Simulation summary

1. Sr3MgO4 (space group P4/mmm, no. 123): HSE03 calculated energy band gap 4.37 eV
2. Bi2Al4O9 (space group Pbam, no. 55), +6.75% shear, axes [001] and [010]: PBE+D3 calculated energy band gap 2.71 eV
3. Ge2Si5C5 (space group Cm, no. 8): r2SCAN+D3(BJ) calculated energy band gap 0.00 eV
4. Mg3GeO4 (space group Cm, no. 8), pressurized to 3 GPa: rev-vdW-DF2 calculated energy band gap 2.20 eV
5. CdSn2GeO4 (space group Cm, no. 8): HSE06@PBE calculated energy band gap 1.28 eV
6. BaPbTeSe (space group R3m, no. 160), +1% uniaxial deformation along [0001]: HSE06 calculated energy band gap 2.02 eV
7. alpha-Hg2MoO4: HSE06@PBE calculated energy band gap 2.56 eV
8. Ti2O3 (space group R-3m, no. 166), pressurized to 3 GPa: LDA calculated energy band gap 0.41 eV; vs observed: Ti2O3 (phase not stated) at ambient pressure: band gap = 0.2 eV (semiconducting phase below 390 K)